Compound  Space group  Case  Method  Remark  Smallest-magnitude principal value of the ⁵¹V hyperfine tensor [MHz]  Middle ⁵¹V HFC tensor eigenvalue (sorted by absolute value) [MHz]  ⁵¹V principal hyperfine parameter Aii of greatest magnitude [MHz]  Core-polarization contribution to the isotropic ⁵¹V hyperfine coupling constant [MHz]
4H-carborundum  P63mc, No. 186  C-site P next to Si-site vanadium, 4H polytype, charge +1, spin 1/2, on the quasi-cubic site of C and the quasi-cubic site of Si, about Cs symmetry, nucleus: V with 4 C at 1.89 to 2.40 Å, 1 P at 2.31 Å and 1 Si at 2.63 Å, part of the defect and with the most spin  hybrid DFT (HSE06)  transition-metal guests' couplings missed their lab check; the orbital term is left out, and may be large  -3.29  -3.75  -269  -239
diamond-cubic germanium  -  vanadium interstitial, at the measured lattice, charge +2, spin 3/2, about Td symmetry, nucleus: V with 10 Ge at 2.58 to 2.86 Å, part of the defect and with the most spin  hybrid DFT (HSE06)  transition-metal guests' couplings missed their lab check; the orbital term is left out, and may be large  -74.8  -74.8  -74.8  -206